Within r²SCAN ΔSCF on r²SCAN+rVV10 geometries, a Si atom (bonded to 3 H and Cl) of intact adsorbed SiH3Cl on O-covered Ir(111) (0.25 ML, fcc sites, 2×2) (surface concentration Γ = 0.98 nm⁻²) (remark: its lab check passed, but had no case like this; at best metastable, as a reacted form is lower) is found to have a BE(Si 2p3/2) relative to the Fermi edge with single-line experimental calibration of 101.15 eV. the gas-phase ion-pair formation e⁻ + TeMe(OtBu) → Te(OtBu)⁺ + CH3⁻ + e⁻ was studied in CCSD(T)//ωB97X-D3(BJ) (remark: not checked against measurements), where its thermochemical threshold at 0 K equals 10.11 eV. Within rev-vdW-DF2, interstitially dissolved sulfur just under the stepped (10-15) face of ruthenium (energetically most favourable site up to 2.15 Å into the slab, at 1.0 S atoms per square nanometre) (remark: this method missed its lab check on pure metals; a host atom moved far off its site; metastable, as a structure with a displaced host atom lies lower) is found to have a S incorporation energy referenced to gaseous H2S minus H2 (negative means exothermic) of 1.14 eV and a ΔE relative to on-surface S of 4.05 eV. the reaction HfCpNCl* → HfNCl* + (Cp)* on Hf/N-terminated HfN(100) was studied in optB88-vdW//rev-vdW-DF2 (remark: this method puts whole depositions too far uphill), where its ΔE of reaction with adsorbates at infinite separation equals 0.41 eV.